Simulation summary

InSe(0001) [P63/mmc]/trigonal La2O3(01-11) heterostructure, coincidence cell 2 by r2SCAN+rVV10 with HSE06 band edges => valence band offset (film relative to the substrate) 0.559 eV, conduction band offset (film relative to the substrate) -3.59 eV
Fm-3m CaF2(111) on P21/m PbTi3O7(001) by r2SCAN+rVV10 with HSE06 band edges => valence band offset (film relative to the substrate) -3.42 eV, conduction band offset (film relative to the substrate) 2.78 eV
cubic RbCl(100)/orthorhombic P(010) heterostructure by r2SCAN+rVV10 with HSE06 band edges => valence band offset (film relative to the substrate) -2.60 eV, conduction band offset (film relative to the substrate) 3.30 eV
cubic CdF2(110)/orthorhombic Ca2GeO4(010) heterostructure by r2SCAN+rVV10 with HSE06 band edges => valence band offset (film relative to the substrate) -2.28 eV, conduction band offset (film relative to the substrate) -2.51 eV
cubic ThO2(111)/trigonal La2O3(0001) heterostructure, coincidence cell 3 by r2SCAN+rVV10 with HSE06 band edges => valence band offset (film relative to the substrate) -0.440 eV, conduction band offset (film relative to the substrate) 0.318 eV
hexagonal BeO(10-10)/trigonal TiS2(0001) heterostructure by r2SCAN+rVV10 with HSE06 band edges => valence band offset (film relative to the substrate) -2.33 eV, conduction band offset (film relative to the substrate) 6.65 eV
cubic PbS(100)/cubic CrN(100) heterostructure by r2SCAN+rVV10 with HSE06 band edges => valence band offset (film relative to the substrate) -0.0226 eV, conduction band offset (film relative to the substrate) -1.20 eV
rhombohedral MgPdF6(01-12)/hexagonal ZnO(10-10) heterostructure by r2SCAN+rVV10 with HSE06 band edges => valence band offset (film relative to the substrate) -2.75 eV, conduction band offset (film relative to the substrate) -1.03 eV
Fm-3m NaF(100) on P-4m2 HgCdTe2(001) [zincblende (100)] by r2SCAN+rVV10 with HSE06 band edges => valence band offset (film relative to the substrate) -3.81 eV, conduction band offset (film relative to the substrate) 4.59 eV
orthorhombic SnS(100)/trigonal Te(10-10) heterostructure by r2SCAN+rVV10 with HSE06 band edges => valence band offset (film relative to the substrate) -0.122 eV, conduction band offset (film relative to the substrate) 0.695 eV
SiO2(001) [P41212]/InSe(0001) [P63/mmc] heterostructure by r2SCAN+rVV10 with HSE06 band edges => valence band offset (film relative to the substrate) -3.17 eV, conduction band offset (film relative to the substrate) 3.27 eV
tetragonal BiOBr(001)/cubic ZnTe(100) heterostructure by r2SCAN+rVV10 with HSE06 band edges => valence band offset (film relative to the substrate) -2.77 eV, conduction band offset (film relative to the substrate) -2.01 eV
trigonal HfSe2(0001)/tetragonal AlInAs2(100) [zincblende (110)] heterostructure by r2SCAN+rVV10 with HSE06 band edges => valence band offset (film relative to the substrate) -0.486 eV, conduction band offset (film relative to the substrate) -0.885 eV
Fd-3m C(110) on F-43m SiC(110) by r2SCAN+rVV10 with HSE06 band edges => valence band offset (film relative to the substrate) 1.04 eV, conduction band offset (film relative to the substrate) 4.12 eV [measured: C on SiC (4H): Schottky barrier for holes 2.7 eV (graphite multilayer contact, solid state graphitization); C on SiC (6H): Schottky barrier for electrons 0.9 eV (Si-face, bilayer graphene contact, thermal decomposition)]
trigonal Si3N4(10-10)/rhombohedral LaAlO3(10-14) heterostructure by r2SCAN+rVV10 with HSE06 band edges => valence band offset (film relative to the substrate) 2.45 eV, conduction band offset (film relative to the substrate) 3.34 eV
P42/nmc ZrO2(100) on P42/mnm GeO2(110), fit 2 by r2SCAN+rVV10 with HSE06 band edges => valence band offset (film relative to the substrate) -0.410 eV, conduction band offset (film relative to the substrate) 1.53 eV